Calculated properties

crystal; symmetry; functional; free-carrier plasma frequency [eV]; Fermi-surface rms average of vF [×10⁵ m/s]; electrical resistivity times electron MFP [×10⁻¹⁶ Ω m²]; lowest plasma frequency ωp [eV]; plasma frequency along the direction where it is highest [eV]; resistivity–mean free path product along the best axis [×10⁻¹⁶ Ω m²]
Mg2IrCu; P4/mmm, #123; r2SCAN; 5.45; 7.65; 13.4; 5.37; 5.61; 12.6
Fe3Ni2Pd2; Cmmm, #65; r2SCAN; 5.75; 5.11; 9.61; 4.85; 6.39; 7.13
RbKPb2Bi2; Imm2, #44; r2SCAN+rVV10; 3.92; 10.3; 33.3; 0.49; 4.86; 22.3
LaMgPd; Pmma, #51; r2SCAN; 2.65; 3.15; 23.5; 2.34; 3.03; 18.4